Simulation summary

Q: What does ωB97X-D3(BJ) give for the gas-phase ligand exchange Si(CH3)3(N(CH3)2) + BH3 → SiH(CH3)3 + BH2N(CH3)2?
A: The 298 K reaction entropy at 1 bar is 1.2 J/(mol K) and the vibrational zero-point term in ΔrH is 11.4 kJ mol⁻¹.

Task: estimate the ωB97X-D3(BJ) result for the vapor-phase abstraction reaction of Al(CH3)2Cl with hydrogen atoms producing Al(CH3)2 and HCl.
Answer: 298 K reaction entropy at 1 bar 34.1 J/(mol K) and vibrational zero-point term in ΔrH 10.7 kJ mol⁻¹